1. gaseous La(NMe2)3, name: tris(dimethylamido)lanthanum: ωB97X-D3(BJ) La(center)–N(ligand) distance 2.306 angstrom, nitrogen–lanthanum–nitrogen angle 120 degrees